| Crystal | Case | Functional | Remark | Electron affinity E_vac − E_C (bulk E_C, avg. of both faces) [eV] |
|---|---|---|---|---|
| free-standing (001) slab of tetragonal (P42/nmc) ZrO2 with 6 cation layers | top and bottom surfaces each with 2 HF added per 26 Å², Miller indices of the 3.6 × 3.6 × 5.2 Å cell | r²SCAN+rVV10 | not checked against measurements; it may have no barrier to the lower form; sensitive to the arrangement of H; only metastable; the k-mesh can miss a band edge | 3.49 |